DFT results

Formula; Space group; Case; Method; Bond distance r_Ge–Te (bond with the largest elongation, shear strain 0%) [angstrom]; Bond distance r_Ge–Te (bond with the largest elongation, shear strain 1.4%) [angstrom]; Bond distance r_Ge–Te (bond with the largest elongation, shear strain 2.4%) [angstrom]; Bond distance r_Ge–Te (bond with the largest elongation, shear strain 3%) [angstrom]; Bond distance r_Ge–Te (bond with the largest elongation, shear strain 3.5%) [angstrom]; Bond distance r_Ge–Te (bond with the largest elongation, shear strain 4.4%) [angstrom]
GeTe; R3m, #160; polar rhombohedral, shear system (10-11)[-12-10], other five stress components relaxed; DFT (r2SCAN); 2.817; 2.828; 2.838; 2.843; 2.847; 2.856